Calculated properties

r2SCAN+rVV10 run on OH-terminated amorphous TiO2 (4.1 OH nm⁻²), tetrakis(dimethylamido)hafnium adsorbed on a full inhibitor layer of trimethoxy(propyl)silane (bound by Si(nPr)(OMe)3 + H* → SiC5H13O2* + CH4O; 2.0 per nm²), less one molecule per cell,, 1.46 nm² cell (remark: one patch of a glass that a learned potential made) finished: minimum H(molecule)–Ti(surface) distance = 2.92 angstrom, elevation of the precursor's Hf above the highest non-hydrogen atom of the undisturbed layer = 1.3 angstrom, Bader net charge of the adsorbate = 0.04 e
r2SCAN+rVV10 run on clean TiN(100), bis(cyclopentadienyl)dimethylhafnium adsorbed, 1.16 nm² cell finished: minimum H(molecule)–Ti(surface) distance = 2.43 angstrom, Bader net charge of the adsorbate = -0.06 e